* hafnium oxide [Pca21, orthorhombic], complex formed by a substitutional Al impurity at the Hf site and a substitutional Ti impurity at the Hf site, charge 0, spin 1/2, about C1 symmetry, nucleus: O with 1 Al at 1.88 Å, 1 Hf at 2.23 Å and 1 Ti at 2.70 Å, with the most spin: DD-PBE0 on HSE06 geometries (remark: a lower, rearranged state exists; the electron may be partly the host's own) isotropic ¹⁷O HFCC -45.1 MHz, ¹⁷O dipolar hyperfine coupling T (A∥ = a_iso + 2T) -111 MHz, ¹⁷O C_Q -11.7 MHz, Voronoi atomic spin population ρ 0.717 electrons
* magnesium oxide, substitutional Hf impurity at the Mg site, charge 0, spin 1, about C2h symmetry, nucleus: O with 5 Mg at 2.02 to 2.18 Å and 1 Hf at 2.22 Å, 2.22 Å from the atom with the most spin, mean of 2 alike: r2SCAN on HSE06 geometries (remark: in a test radical the isotropic part was over 25% off the all-electron value) isotropic ¹⁷O HFCC -17.7 MHz, ¹⁷O dipolar hyperfine coupling T (A∥ = a_iso + 2T) 2.14 MHz
* monoclinic ZrO2 [P21/c], Hf on Zr's site next to Ti on Zr's site, charge -2, spin 1, about C1 symmetry, nucleus: O with 2 Zr at 2.11 to 2.20 Å, 1 Hf at 2.12 Å and 1 Ti at 2.31 Å, 2.31 Å from the atom with the most spin: HSE06 isotropic ¹⁷O HFCC 1.63 MHz, ¹⁷O dipolar hyperfine coupling T (A∥ = a_iso + 2T) 0.41 MHz, ¹⁷O C_Q -0.62 MHz, quadrupole asymmetry parameter 0.57, Voronoi atomic spin population ρ 0.025 electrons
* monoclinic gallium oxide, substitutional Re impurity at the Ga site, charge +3, spin 1/2, on the Ga site with 6 O at a mean 2.00 Å, about Cs symmetry, nucleus: O with 1 Re at 1.89 Å and 2 Ga at 1.96 Å, 1.89 Å from the atom with the most spin: r2SCAN on HSE06 geometries (remark: in a test radical the isotropic part was over 25% off the all-electron value) isotropic ¹⁷O HFCC 1.87 MHz, ¹⁷O dipolar hyperfine coupling T (A∥ = a_iso + 2T) 2.38 MHz